Simulation summary

According to r2SCAN, Al₃Nb (I4/mmm) (D022 structure, under a constant hydrostatic tension of 2 GPa, in tension along [001], other stresses relaxed, stress and strain counted from the hydrostatic state) has a separation of the niobium–aluminum neighbours most extended by the load at 12.5% applied tensile strain of 3.085 Å and a separation of the niobium–aluminum neighbours most extended by the load at 15% applied tensile strain of 3.126 Å.